DFT results

r2SCAN with semicore states predicts that an In atom (bonded to 6 O at 2.12 to 2.30 Å) (the lower in coupling of 2 such) in amorphous indium zinc oxide with an atomic In:Zn ratio of 2:1 (defect-free, melt-quenched sample 8) (remark: such values missed their lab check, which had only other elements; a learned potential made the glass) has a C_Q (e²qQ/h) of ¹¹⁵In of 39 MHz. DFT (r2SCAN) gives iron diffusion via vacancies in hexagonal MoC (molybdenum monocarbide) in P-6m2 (replacing carbon, with a carbon-site vacancy as its partner) a Q_Bader(Fe), lowest-energy state of -0.56 e, a magnetic moment of Fe in the lowest-energy state of 0 Bohr magnetons, a relaxation volume in the lowest-energy state of 7.8 Å³, a shortest Fe-C distance in the lowest-energy state of 2.05 angstrom and a shortest Fe-Mo distance in the lowest-energy state of 2.17 angstrom. PBEsol ΔSCF on r2SCAN+rVV10 geometries predicts that an F atom (bonded to C; one of 6 alike) of intact adsorbed hexafluoroacetylacetone (enol) on TiN(111) with a complete NH monolayer at the would-be N positions (1.08 nm⁻² coverage) (remark: not checked against measurements; an idealized termination; a bond of the surface opens) has a core-level F 1s binding-energy shift (relative to F bonded to C in gaseous Hhfac, a mean over 6 such atoms, after adding the adsorbate-free surface's work function) of -3.85 eV. r2SCAN on HSE06 geometries predicts that the nitrogen–hafnium complex (NO–HfY) in cubic yttrium oxide in Ia-3 (charge +1, spin 1/2, on the Y site with 6 O at a mean 2.28 Å, about C1 symmetry, nucleus: O with 1 Hf at 2.11 Å and 3 Y at 2.36 to 2.38 Å, 2.77 Å from the atom with the most spin) has a ¹⁷O quadrupolar coupling constant C_Q of 1.09 MHz and a net spin within the atom's Voronoi cell of 0.056 electrons.